DFT results

F interstitial defect in a-HfO$_{2}$/a-SiO$_{2}$ sandwiched by two TiN(001) electrodes with 1.7 excess O/nm², 2.6 Å inside the electrode from interface 1 (with the amorphous HfO2), 8.6×10¹³ per cm² by r²SCAN (remark: one site in one model; not checked against measurements) → formation energy with E$_{F}$ at the electrode Fermi level, relative to F$_{2}$ molecules 1.73 eV